DFT results

polar o-ZrO2 (Pca21) with 12.5% La on the cation sublattice in adjacent-site clusters and 3.12% compensating vacancies on the O sublattice (stress-free, Zr28La4O62 cell) was studied in PBEsol (remark: not checked against measurements; the polar phase is strongly distorted), where its mean high-frequency relative permittivity equals 5.38.
(La, P)-codoped t-HfO2 (P42/nmc) with dopants on 9.38% and 9.38% of cation sites, respectively (stress-free, one quasi-random Hf26La3P3O64 cell) was studied in PBEsol (remark: not checked against measurements; the tetragonal cell is distorted, and is tetragonal only on average), where its mean high-frequency relative permittivity equals 4.89.
t-phase HfO2 (P42/nmc) with 12.5% In (cation-site basis) and 3.12% compensating O vacancies (O-site basis) (stress-free, one quasi-random Hf28In4O62 cell) was studied in r2SCAN+rVV10 (remark: not checked against measurements; the tetragonal cell is distorted, and is tetragonal only on average; the cell is held, and may deform if free), where its mean high-frequency relative permittivity equals 4.70.
Within r2SCAN+rVV10, the polar Pca2₁ phase of Hf0.5Zr0.5O2 with 18.8 cat.% In and compensating vacancies on 4.69% of O sites (stress-free, one quasi-random Hf13Zr13In6O61 cell) (remark: not checked against measurements; the polar phase is strongly distorted; a more distorted form of the stress-free polar phase is lower) is found to have a mean high-frequency relative permittivity of 4.78.
Within LDA, polar o-HfO2 (Pca21) with 12.5% Y on the cation sublattice in adjacent-site clusters and 3.12% compensating vacancies on the O sublattice (stress-free, Hf28Y4O62 cell) (remark: not checked against measurements) is found to have a mean high-frequency relative permittivity of 5.00.
Within LDA, tetragonal (P42/nmc) ZrO2 with Mg on 3.12% of the cation sites and Ta on 6.25% of the cation sites (stress-free, one quasi-random Zr29Ta2MgO64 cell) (remark: not checked against measurements) is found to have a mean high-frequency relative permittivity of 5.57.
monoclinic (P21/c) Hf0.5Zr0.5O2 where Y and Ce occupy 6.25% and 3.12% of the cation sites and compensating vacancies occupy 1.56% of the O sites (stress-free, one quasi-random Zr15Hf14Y2CeO63 cell) was studied in r2SCAN (remark: not checked against measurements), where its mean high-frequency relative permittivity equals 4.68.
t-phase Hf0.5Zr0.5O2 (P42/nmc) with 12.5% Gd (cation-site basis) and 3.12% compensating O vacancies (O-site basis) (clamped to the polar phase's (001) plane at -2% biaxial strain, in its own lowest orientation, one quasi-random Hf14Zr14Gd4O62 cell) was studied in LDA (remark: not checked against measurements; the tetragonal cell is distorted, and is tetragonal only on average; nearer to cubic than to tetragonal), where its mean high-frequency relative permittivity equals 5.26.
t-phase Hf0.5Zr0.5O2 (P42/nmc) with 12.5% Ga (cation-site basis) and 3.12% compensating O vacancies (O-site basis) (stress-free, one quasi-random Hf14Zr14Ga4O62 cell) was studied in r2SCAN+rVV10 (remark: not checked against measurements; the tetragonal cell is distorted, and is tetragonal only on average), where its mean high-frequency relative permittivity equals 4.79.
t-phase ZrO2 (P42/nmc) with 6.25% La (cation-site basis) and 1.56% compensating O vacancies (O-site basis) (clamped to the polar phase's (111) plane at +1% biaxial strain, in its own lowest orientation, one quasi-random Zr30La2O63 cell) was studied in r2SCAN (remark: not checked against measurements; the tetragonal cell is distorted, and is tetragonal only on average), where its mean high-frequency relative permittivity equals 4.97.
monoclinic (P21/c) ZrO2 with Sm on 6.25% of the cation sites and compensating vacancies on 1.56% of the O sites (stress-free, one quasi-random Zr30Sm2O63 cell) was studied in r2SCAN (remark: not checked against measurements), where its mean high-frequency relative permittivity equals 4.77.
Within LDA, t-phase HfO2 (P42/nmc) with 12.5% Sc (cation-site basis) and 3.12% compensating O vacancies (O-site basis) (clamped to the polar phase's (111) plane at -2% biaxial strain, in its own lowest orientation, one quasi-random Hf28Sc4O62 cell) (remark: not checked against measurements; the tetragonal cell is distorted, and is tetragonal only on average) is found to have a mean high-frequency relative permittivity of 5.12.
monoclinic (P21/c) ZrO2 with N on 6.25% of the anion sites and compensating vacancies on 3.12% of the O sites (stress-free, Zr32O58N4 cell) was studied in PBEsol (remark: not checked against measurements), where its mean high-frequency relative permittivity equals 5.47.
Within r2SCAN, HfO2 (polar orthorhombic, No. 29) doped with La and Ta on 6.25% and 6.25% of the cation sites respectively (stress-free, one quasi-random Hf28La2Ta2O64 cell) (remark: not checked against measurements) is found to have a mean high-frequency relative permittivity of 4.76.
Within PBEsol, ZrO2 (polar orthorhombic, No. 29) doped with Al and V on 9.38% and 9.38% of the cation sites respectively (stress-free, one quasi-random Zr26Al3V3O64 cell) (remark: not checked against measurements) is found to have a mean high-frequency relative permittivity of 5.66.
Within r2SCAN+rVV10, t-phase HfO2 (P42/nmc) with 6.25% Sc (cation-site basis) and 1.56% compensating O vacancies (O-site basis) (clamped to the polar phase's (111) plane at +2% biaxial strain, in its own lowest orientation, one quasi-random Hf30Sc2O63 cell) (remark: not checked against measurements; the tetragonal cell is distorted, and is tetragonal only on average) is found to have a mean high-frequency relative permittivity of 4.67.